Simulation summary

Compound  Space group  System  Theory  Volume [Å³ per atom]
CoPd₅Se₄  I222, No. 23  -  DFT-r2SCAN  17
YBiCoS₅  P1̄, No. 2  treated as non-magnetic  r2SCAN+rVV10  21